{"compound": "Y5Pt2In4", "space_group": "Pbam", "method": "DFT (r2SCAN)", "⟨ε2^inter⟩ (λ = 800–2500 nm)": 33.2, "volume-normalized absorption cross-section of a small spherical particle in water, averaged over λ = 700–1350 nm [μm² per μm³]": 5.6, "volume-normalized absorption cross-section of a small spherical particle in water, averaged over λ = 400–700 nm [μm² per μm³]": 15.7}
{"compound": "ordered CsSn0.5Ge0.5Te2", "space_group": "C2", "method": "r2SCAN+rVV10", "crystal density [g/cm3]": 5.14, "E_compound − E_competing phases [meV atom⁻¹]": 47, "cohesive energy [eV atom⁻¹]": 3.03}
{"compound": "TlFeOF2", "space_group": "P4/mmm", "method": "r2SCAN+U", "formation enthalpy [eV atom⁻¹]": -1.9}
{"compound": "InBO2", "space_group": "P-6m2", "method": "r2SCAN+rVV10 with independent particles and HSE06's gap", "difference in optical absorption threshold between polarizations [eV]": 0.77, "electronic contribution to the relative permittivity at the independent-particle level": 6.05, "photovoltaic efficiency limit for an absorber thickness of 500 nm [%]": 16.1, "abs. coeff. (589 nm) [per μm]": 8.59}
{"compound": "(102)-oriented MgAl3GeN5 surface", "space_group": "P21", "method": "DFT (r2SCAN)", "surface formation energy [J/m2]": 2.1}
{"compound": "Pb3Bi2Te6", "space_group": "C2/m", "method": "r2SCAN+rVV10", "remark": "without LO-TO splitting", "highest optical phonon frequency at Γ [cm-1]": 118}
{"compound": "zinc manganese sulfide (ZnMnS2)", "space_group": "I-42d", "method": "DFT (r2SCAN)", "magnetic moment [μ_B/atom]": 0.0}
{"compound": "scandium tin oxide (Sc6Sn2O)", "space_group": "P-3m1", "system": "(0001) face", "method": "DFT (r2SCAN)", "surface formation energy [J/m2]": 1.1}